Computed values

Crystal, Space group, System, Theory, Remark, Result, lab value
scandium nickel germanide ScNi2Ge3, I4/mmm, -, PET-OMat-S (machine-learned potential), -, G_VRH 45.39 GPa; modulus of elasticity (Hill average) 120.2 GPa; stiffness matrix element C11 173.0 GPa; stiffness matrix element C12 54.40 GPa; stiffness matrix element C13 95.20 GPa; stiffness matrix element C33 211.2 GPa, -
copper bismuth oxide CuBiO2, C2/m, -, vdW-DF2, -, hole effective mass (harmonic mean over directions) 1.918 m_e, -
ordered Hf0.5Ti0.5Zn, P4/mmm, "W on the Ti site (W_Ti), 1 out of 8", PET-OMat-S (machine-learned potential), -, ΔE_sub 1.60 eV, -
titanium antimonide Ti11Sb5, C2, "neutral B interstitial (B_i), Sb-rich environment, 32 atoms per supercell", GAM, doubtful: it includes the strain energy of another functional's geometry, defect formation energy 1.87 eV, -
SrTiF6, Fm-3m, "(001) surface, 12.8 Å film", r2SCAN, -, E_vac − E_VBM 9.38 eV, -
Co7Ga, Fm-3m, "neutral Co vacancy (next to 12 Co), 32-atom cell", PBEsol+DMFT, -, largest long-lived d-shell local moment in the paramagnetic state 0.714 μ_B; instantaneous d-shell moment (maximum over sites) 1.594 μ_B, -
Hf3N2O3, Cm, -, vdW-DF2, -, calculated largest spacing between adjacent energy levels near the Fermi level 3.129 eV; calculated electronic gap between occupied and empty levels 3.129 eV, -
VW2B2, P4/mbm, "Ga substituting for B, 1 in 12", HISS, -, average DOS within approximately ±0.4 eV of the Fermi level 0.291 states/eV per atom, -
Sn3Si6C, Imm2, "(100) surface, 7.8 Å thick film", r2SCAN, -, surface energy per unit area 0.86 J/m2, -
indium gold antimonide InAu2Sb, Pm, "Zn on the In site (Zn_In), 1 out of 8", HSE06, -, average DOS within approximately ±0.4 eV of the Fermi level 0.347 states/eV per atom, -
Be5Zn5S8Te2, Cm, "neutral native Te interstitial (Te_i), 40-atom supercell", HSE06, -, maximum host-atom displacement 1.295 Å, -
CaRuSn, P4/nmm, "(100) surface, 11.3 Å film", r2SCAN+rVV10, -, average DOS within approximately ±0.2 eV of the Fermi level 0.546 states/eV per atom, -
intermetallic MoAl2, Cmcm, "(001) surface, 5.5 Å thick film", HSE06, -, calculated band gap Eg 0.00 eV, "bulk MoAl2 (phase not stated): band gap = 0 eV (metallic, no gap)"
zinc molybdenum oxide ZnMoO4, P2/c, "Sn on the Mo site (Sn_Mo), 1 out of 4", WC, doubtful: it includes the strain energy of another functional's geometry, ΔE_sub 6.35 eV, -
intermetallic FePt2Ni, P4/mmm, "In on the Ni site (In_Ni), 1 out of 8", r2SCAN, -, ΔE_sub 0.06 eV, -
Cs2MgZnTl2F8, Amm2, -, rVV10, doubtful: it includes the strain energy of another functional's geometry, ΔH_mix relative to CsMgTlF4 (I4mm) and CsZnTlF4 (I4mm) 0.600 meV per atom, -
intermetallic Pt9Ag2Au4, P-1, -, r2SCAN, -, average DOS within approximately ±0.4 eV of the Fermi level 0.842 states/eV per atom, -
rubidium magnesium manganese fluoride Rb2MgMnF6, P4/mmm, "Ca on the Mg site (Ca_Mg), 1 out of 4", HSE06, not the ground state, calculated largest spacing between adjacent energy levels near the Fermi level 5.036 eV; calculated electronic gap between occupied and empty levels 5.036 eV; net spin magnetic moment per cell 20 μ_B; largest local spin magnetic moment μ_spin 4.425 μ_B, -
TaNb2W4Mo, Pmmm, "neutral W-on-Mo antisite, 32-atom cell, from the pure elements", PBEsol, -, defect formation energy 0.10 eV, -
CoSe2, -, "(100) film, about 9 Å thick, with S for the outermost Se", rMS-RPBEl, -, average DOS within approximately ±0.2 eV of the Fermi level 0.712 states/eV per atom, -
cobalt germanide Co5Ge3, P6_3/mcm, "(10-11) surface, 5.6 Å thick film", PBEsol, -, E_vac − EF 4.64 eV, -
tantalum ruthenium oxide TaRuO4, I4_1md, "(110) surface, 9.6 Å thick film", HSE06, doubtful: it includes the strain energy of another functional's geometry, surface energy per unit area 1.41 J/m2, -
Sc5AsTe5, C2/m, "(100) surface, 6.0 Å film", HSE06, -, calculated band gap Eg 0.00 eV, -
Mn2AlZn, P4/mmm, -, r2SCAN, -, net magnetic moment μ 1.52 Bohr magnetons per atom, -
uranium ruthenium carbide U2RuC2, I4/mmm, "(001) surface, 18.5 Å thick film", r2SCAN, doubtful, E_vac − EF 3.40 eV, -
zirconium titanium tungsten silicide ZrTiW2Si8, C222, "neutral missing Si atom (V_Si) (next to 9 Si, 1 Ti, 2 W and 2 Zr), 24-atom supercell", AM05, -, average DOS within approximately ±0.4 eV of the Fermi level 0.331 states/eV per atom, -
W3S4Te2, Cm, "Mo substituting for W (next to 5 S and 1 Te), 1 in 9", PET-MAD-S 1.6+D3(BJ) (machine-learned potential), -, ΔE_sub -0.20 eV, -
In4P2AsSb, Pm, "neutral missing P atom (V_P) (site 4 of 4), 32-atom supercell, elemental reference states", AM05, doubtful: it includes the strain energy of another functional's geometry, defect formation energy 2.13 eV, -
intermetallic Au6CuAl2, Fmmm, "Pb on the Al site (Pb_Al), 1 out of 6", r2SCAN+SOC, -, average DOS within approximately ±0.4 eV of the Fermi level 0.293 states/eV per atom, -
bismuth platinum oxide Bi2Pt2O7, Fd-3m, "Cr on the Pt site (Cr_Pt), 1 out of 8", MS0, doubtful: it includes the strain energy of another functional's geometry, ΔE_sub -4.36 eV, -
Ga5AlNP5, Pm, "neutral missing P atom (V_P) (site 5 of 5), 24-atom supercell", DD-r2SCANH, -, calculated electronic gap between occupied and empty levels 0.000 eV, -
Ga4Al2P3Sb3, P3m1, "Zn on the Ga site (Zn_Ga) (site 4 of 4), 1 out of 12", mBEEF, doubtful: it includes the strain energy of another functional's geometry, ΔE_sub 0.14 eV, -